Computed values

revTPSS predicts that sulvanite Cu₃NbS₄ has an electron effective mass of 1.26 electron masses. r²SCAN predicts that an atomically thin sheet of ordered NaBr₀.₅I₀.₅ (lattice parameters set to Ag₂BrI values) has a computed smallest direct gap of 4.022 eV. vdW-DF predicts that Ba₆BiInSb (P6̄) has a density of states within about 0.2 eV of the Fermi level of 0.904 states/eV per atom. GGA-PBEsol gives ScTaC2 (Pmmn) (-3% uniaxial strain along [100]) a density of states within about 0.2 eV of the Fermi level of 0.153 states/eV per atom, an energy relative to the unstrained cell of 14.96 meV/atom and a uniaxial stress, positive in tension of -13.88 GPa. PET-OMat-S (machine-learned potential) gives Lu3ZrAs4 (Cmmm) (on the lattice of Y3ZrAs4) a shear modulus (Hill average) of 51.09 GPa, a Young's modulus (Hill average) of 124.6 GPa, a Poisson's ratio (Hill average) of 0.219, a longitudinal speed of sound in a polycrystal of 4.183 km/s, a transverse speed of sound in a polycrystal of 2.509 km/s and an elastic Debye temperature of 288.8 K. r²SCAN predicts that AlAs₂Ga₂P (P3m1) has a formation energy of -0.5 eV per atom. PET-OMat-S (machine-learned potential) predicts that CrGe₂ (P6₂22) has a shear modulus (Hill average) of 78.11 GPa, a Young's modulus (Hill average) of 203.3 GPa, an elastic constant C11 of 266.9 GPa, an elastic constant C12 of 109.7 GPa, an elastic constant C13 of 129.1 GPa and an elastic constant C33 of 265.6 GPa. GGA-PBEsol gives SrCu4Sn2 (I4/mcm) a bulk modulus of 88 GPa. GGA-PBEsol gives Pb3CdSe2Te2 (R-3m) (+1.5% biaxial strain in the (11-20) plane, other dimensions held) a hole mass (harmonic mean over directions) of 0.395 m_e, an energy relative to the unstrained cell of 4.263 meV/atom and a mean in-plane stress, positive in tension of 1.579 GPa. r2SCAN+rVV10 predicts that C2H6Se6 (P21/c) (at 4 GPa) has a computed band gap of 0.0 eV. PET-OMAD-S+D3(BJ) (machine-learned potential) gives C₂₈H₂₀F₄N₆ (P2₁/m) (at p = 1.5 GPa) a lowest optical phonon at the zone centre (negative if imaginary) of 12.81 cm⁻¹. r²SCAN predicts that N₃NbTaV (P3m1) (at p = 12 GPa) has a volume of 10 Å³ per atom. r2SCAN+rVV10 gives MnPd₉V₂ (P4/mmm) a density of states within about 0.4 eV of the Fermi level of 0.872 states/eV per atom, a spin polarisation near the Fermi level of 37.51 % and a largest spin moment on one atom of 4.291 μB. r²SCAN predicts that LaLuO3 (P3m1) has a volume of 15 Å³ per atom. SevenNet-l3i5 (machine-learned potential) predicts that S₅Zr (Cmcm) (remark: doubtful: it includes the strain energy of another functional's geometry) has a formation energy of -0.6 eV per atom. r2SCAN-L predicts that CuBi2PtO6 (R3) has a computed band gap of 0.0 eV. r2SCAN+D3(BJ) predicts that In4PbGe3Te4 (Pm) (+2.25% biaxial strain in the (001) plane, other dimensions held) has an energy relative to the unstrained cell of 8.184 meV/atom and a mean in-plane stress, positive in tension of 1.721 GPa. GGA-PBEsol gives CaORh (P4₂/mmc) a density of states within about 0.2 eV of the Fermi level of 0.823 states/eV per atom. GGA-PBEsol predicts that wurtzite MgTe (shear strain of +1.8% between the [11̄00] and [112̄0] directions) has an electron effective mass of 0.17 electron masses. r²SCAN predicts that TeZr₃ (I4̄) has a bulk modulus of 111 GPa. GGA-PBEsol gives AlGa₂P₃ (Cm) (-1% equibiaxial strain in (010)) (remark: doubtful) an electron effective mass of 0.32 electron masses. PET-OMAD-S (machine-learned potential) predicts that AlGa₄InN₆ (P3) (uniaxially strained by -0.5% along [0001]) has a volume of 12 Å³ per atom. OFR2 predicts that As₂Cr (C2/m) has a formation energy of -0.1 eV per atom. SevenNet-l3i5 (machine-learned potential) predicts that ClCuEuS (P4/nmm) has a formation energy of -1.3 eV per atom.